Computed values

When a free-standing (110) film of 6 cation layers cut from tetragonal (P42/nmc) HfO2 (indexed on a 3.6 × 3.6 × 5.2 Å cell, with 2 × (O replaced by NH) on each face per 26 Å² cell) is calculated with LDA on r2SCAN+rVV10 geometries (remark: not checked against measurements), the bulk energy of the parent phase with respect to monoclinic P21/c bulk is 114.6 meV per cation.
When the hydrolytic scission of the Si–Si bond of the silicon model cluster SiH(SiH3)2-SiH3 in water with assistance from ethylenediamine (EDA) (with 3 extra explicit water molecules and 1 M etchant, via an associative route) is calculated with ωB97M-V/SMD//B3LYP-D4 (remark: this method missed its lab check; the change with temperature is unreliable), the overall free-energy barrier ΔG‡ (80 °C, largest climb from the reactants or any earlier minimum) is 91.4 kJ mol⁻¹ and the log10 of the Eyring rate constant per bond (s⁻¹) at 80 °C and 1 M etchant is -0.6.